DFT results

monoclinic gallium(III) oxide, complex of a substitutional Hf impurity at the Ga site and a substitutional In impurity at the Ga site, charge +1, on the Ga site with 6 O at 1.94 to 2.07 Å / r²SCAN (remark: such values missed their lab check, which had only other elements) / initial-state Ga 2p binding-energy shift from the perfect crystal (one atom 2.7 Å from the defect's centre) 0.48 eV / initial-state Ga 2p binding-energy shift from the perfect crystal (one atom 2.8 Å from the defect's centre) 0.39 eV / initial-state Ga 2p binding-energy shift from the perfect crystal (one atom 4.1 Å from the defect's centre, the lower in value of 2 sorts there) 0.24 eV / initial-state Ga 2p binding-energy shift from the perfect crystal (one atom 4.1 Å from the defect's centre, the higher in value of 2 sorts there) 0.46 eV / initial-state Ga 2p binding-energy shift from the perfect crystal (one atom 4.2 Å from the defect's centre) 0.47 eV / initial-state Ga 2p binding-energy shift from the perfect crystal (one atom 4.8 Å from the defect's centre) 0.44 eV
CuAu-I ordered InGaAs2 [P-4m2], Si on In's site next to a vacancy of Ga, In and Ga in alternate (001) planes (the real alloy is mostly random), charge -2 / r²SCAN (remark: such values missed their lab check, which had only other elements; one k-point can split like atoms by about 0.3 eV) / initial-state Ga 2p binding-energy shift from the perfect crystal (mean over 2 atoms 5.4 Å from the defect's centre) -0.66 eV / initial-state In 3d binding-energy shift from the perfect crystal (one atom 6.1 Å from the defect's centre) -0.54 eV